Nb4Se7S (space group P3m1) was studied in rVV10, where its bulk modulus equals 43 GPa.